Computed values

Formula & System & Theory & Remark & Result \\
\hline
Zn(C$_{2}$H$_{5}$)$_{2}$* dissociation into Zn(C$_{2}$H$_{5}$)* and C$_{2}$H$_{5}$* on Ir(111) & - & RPBE//rev-vdW-DF2 & it probably has a faster way to split; further bonds break past the saddle & activation barrier from the adsorbed reactant 0.03 eV; energy of the transition state relative to the gas-phase reactant -0.01 eV \\
hafnon (HfSiO$_{4}$) & defect pair of an oxygen vacancy defect and an oxygen vacancy defect, charge -1, spin 1/2, about C1 symmetry, nucleus: Hf with 7 O at 2.11 to 2.28 Å, 3.49 Å from the atom with the most spin & DD-PBE0 on HSE06 geometries & this charge is never the stable one & net spin on the atom (in its Voronoi cell) 0.129 electrons \\